(100) InBa₂O₃F surface (P4/nmm, tetragonal), 10.4 Å slab by hybrid DFT (HSE06) → ionization potential (IP) 4.75 eV